First-principles data

LDA gives orthorhombic NbAl3 (space group Pmm2) (remark: doubtful: it includes the strain energy of another functional's geometry) an energy relative to the Pm-3m structure of 32.11 meV/atom.